Simulation summary

| formula | space group | case | theory | remark | isotropic ²⁷Al hyperfine coupling a [MHz] | axial ²⁷Al hyperfine coupling b (A∥ = a + 2b) [MHz] |
|---|---|---|---|---|---|---|
| AlN | - | B at the Al position complexed with Si at the Al position, charge 0, spin 1/2, about C1 symmetry, nucleus: Al with 4 N at 1.88 to 1.93 Å, 2.48 Å from the atom with the most spin | DFT-HSE06 | the isotropic part lacks core polarization | -11.1 | 5.70 |
| α-Al₂O₃ | R3̄c | C at the O position complexed with La at the Al position, charge +1, spin 1/2, about C1 symmetry, nucleus: Al with 5 O at 1.83 to 1.98 Å and 1 C at 2.26 Å, 2.26 Å from the atom with the most spin | PBEsol on HSE06 geometries | this charge is never the stable one; the isotropic part lacks core polarization | 76.5 | 7.81 |